We ran hybrid DFT (HSE06) on CoIr$_3$ (No. 47) and found that its calculated band-gap energy is 0.00 eV.